Simulation summary

* Pd3Te2 in R32, (21-31) surface: r²SCAN surface energy σ 0.73 J m⁻²
* TlBiO3 in Pca21, (100) surface: r²SCAN+rVV10 (remark: perhaps lowered by a distortion) surface energy σ 0.73 J m⁻²